DFT results

Within PBEsol on HSE06 geometries, a La-for-Zr substitution (LaZr) in m-zirconium dioxide (charge +2, spin 3/2, about C1 symmetry, nucleus: Zr with 7 O at 2.01 to 2.35 Å, 6.66 Å from the atom with the most spin) (remark: a lower, rearranged state exists) is found to have a quadrupole coupling eQVzz/h of ⁹¹Zr of -42.8 MHz and a net spin on the atom (in its Voronoi cell) of -0.010 electrons.